LDA run on VAu4 (C2/m), +3% biaxial strain in (100), no Poisson relaxation finished: net magnetization = 0.00 Bohr magnetons per atom; vs experimental value: unstrained VAu4 (I4/m): saturation moment per atom = 0.2 μB (0 K, approximate value, ordered alloy)
optPBE-vdW run on Co2Pd3Pt4 (C2/m) finished: net magnetization = 0.67 Bohr magnetons per atom
PBEsol run on CuZn5O6 (P3m1) (remark: doubtful: the cell isn't fully relaxed) finished: net magnetization = 0.04 Bohr magnetons per atom
HSE06 run on Hf2TiVO8 (Pmm2), under an applied pressure of 3 GPa finished: net magnetization = 0.08 Bohr magnetons per atom
PBEsol run on CuCo2Sn2 (Pmma), +1.6% biaxial strain in the (100) plane finished: net magnetization = 0.12 Bohr magnetons per atom
AK13 run on Ag2CoSnS4 (I-4), +1% biaxial strain in the (001) plane, other dimensions held finished: net magnetization = 0.00 Bohr magnetons per atom
HSE06 run on Co3Ge (Fm-3m) finished: net magnetization = 1.14 Bohr magnetons per atom
r2SCAN run on CrAu7 (P4/mmm) finished: net magnetization = 0.56 Bohr magnetons per atom
PBEsol run on RuCuZn2 (P42/mmc) finished: net magnetization = 0.08 Bohr magnetons per atom
r2SCAN run on Ni13Co2 (C2/m) finished: net magnetization = 0.89 Bohr magnetons per atom
r2SCAN run on In3Y4Fe2 (P2/m) finished: net magnetization = 0.34 Bohr magnetons per atom
PBEsol run on NiPd3 (P4/nmm) finished: net magnetization = 0.36 Bohr magnetons per atom